1. interstitial-type H defect near the boundary of non-crystalline Hf0.5Zr0.5O2 on non-crystalline SiO2, 1.3 Å into the amorphous SiO2 from interface 1, bonded to 1 O at charge +1, bonded to 1 Si at charge -1: r2SCAN (remark: one site in one model; shallow levels aren't counted; its depth differs with its charge) energetically favored charge state with the Fermi level at the top of the valence band of amorphous Hf0.5Zr0.5O2 1 e, equilibrium charge state at E_F = E_C in a-Hf0.5Zr0.5O2 -1 e